First-principles data

| compound | symmetry | system | method | remark | result |
|---|---|---|---|---|---|
| NbSe2Br2 | C2/m | on the lattice of NbSe2I2 | PET-OMAD-S+D3(BJ) (machine-learned potential) | doubtful: it relaxed to a cell whose proportions differ from the given one's by over 8% | frequency of the lowest Γ-point optical mode (negative values denote imaginary frequencies) 48.53 cm⁻¹ |
| wolframite-type indium orthoniobate | - | applied [100]–[010] shear of +3% | HSE06 | - | frequency of the lowest Γ-point optical mode (negative values denote imaginary frequencies) 117.0 cm⁻¹ |
| InAlP2 | I-42d | +3% biaxial strain in the (001) plane, other dimensions held | LDA | - | frequency of the lowest Γ-point optical mode (negative values denote imaginary frequencies) 85.75 cm⁻¹ |
| Au3Cu5 | Cmmm | +1.2% biaxial strain in the (001) plane | EAM (force field) | - | frequency of the lowest Γ-point optical mode (negative values denote imaginary frequencies) 70.30 cm⁻¹ |
| PtZrS$_3$Te | P3m1 | +0.5% (0001) biaxial strain | rVV10 | - | frequency of the lowest Γ-point optical mode (negative values denote imaginary frequencies) 28.48 cm⁻¹ |
| SnSi$_9$ | R3m | - | r2SCAN | - | frequency of the lowest Γ-point optical mode (negative values denote imaginary frequencies) 59.57 cm⁻¹; lattice thermal conductivity (κ$_{xx}$ + κ$_{yy}$ + κ$_{zz}$)/3 at 300 K 51.74 W/(m·K); phonon thermal conductivity perpendicular to the c-axis at 300 K 67.62 W/(m·K); orientation-averaged phonon thermal conductivity at 300 K for isotopically pure material 56.65 W/(m·K) |
| c-titanium disulphide | - | (110) biaxial strain, ε$_∥$ = -2.25%, ε$_⊥$ = 0 | GFN1-xTB (tight binding) | - | frequency of the lowest Γ-point optical mode (negative values denote imaginary frequencies) 30.11 cm⁻¹ |
| Pd$_8$Pt$_2$NbTa | C2/m | uniaxial [100] strain of +4.5% | PBEsol | - | frequency of the lowest Γ-point optical mode (negative values denote imaginary frequencies) 54.21 cm⁻¹ |
| Mg$_3$CdSeTe$_3$ | Amm2 | - | PBEsol | - | frequency of the lowest Γ-point optical mode (negative values denote imaginary frequencies) 33.85 cm⁻¹ |
| BiNiIn$_2$AgSb | C2 | 2 GPa | PBEsol | - | frequency of the lowest Γ-point optical mode (negative values denote imaginary frequencies) 33.88 cm⁻¹ |
| Sr2CrNbO6 | C2/m | at 4 GPa | MACE-MPA-0 (machine-learned potential) | not the ground state | frequency of the lowest Γ-point optical mode (negative values denote imaginary frequencies) 45.69 cm⁻¹ |
| TiZrTe$_4$ | P2/m | +1.2% (100) biaxial strain | r2SCAN+D3(BJ) | - | frequency of the lowest Γ-point optical mode (negative values denote imaginary frequencies) 75.01 cm⁻¹ |